Calculations on MoSTe in P3m1 with rVV10 yield a unit-cell edge length a of 3.401 Å and a unit cell dimension c of 26.64 Å.
Calculations on Fe3InC in Pm-3m, #221 with PBEsol yield a unit-cell edge length a of 3.814 Å, a volumetric mass density of 8.811 g/cm³, a mean nearest-neighbor separation of 2.065 Å and a mean nearest-neighbour (NN) distance of indium for a coordination number of 12 of 2.697 Å.